reaction Ru(C2H5)Cp(CO)2* + O* → Ru(CH3CH)Cp(CO)2* + OH* on Ru(0001) precovered with 5.0 O per nm², simulation cell of 1.59 nm² in the surface plane
functional: optB88-vdW//rev-vdW-DF2
remark: the same calculation in rev-vdW-DF2 missed its lab check on clean surfaces' barriers
activation barrier from the separately adsorbed reactants: 1.21 eV

CH2CH* + O* → CH2C* + OH* step on the (111) surface of Mo
functional: rev-vdW-DF2
remark: this method missed its lab check
activation barrier from the separately adsorbed reactants: 0.85 eV